Calculated properties

With r2SCAN, we obtain for CoPd [Pmma, no. 51] a CIELAB lightness of 84, an a* value of 1, a b* of 3 and a metric chroma C*_ab of 3.